Calculated properties

The Al–vacancy complex (AlY–VO) in bixbyite yttria (charge +1, spin 1/2, on the Y site with 6 O at a mean 2.28 Å, about C1 symmetry, nucleus: Y with 5 O at 2.20 to 2.39 Å, 4.04 Å from the atom with the most spin) was studied in HSE06 (remark: hardly checked against measurements for such a metal; the orbital term is left out, and may be large; the isotropic part lacks core polarization), where its isotropic hyperfine constant a of yttrium-89 equals -64.0 MHz and its anisotropic ⁸⁹Y hyperfine parameter b (A∥ = a + 2b) equals -5.36 MHz.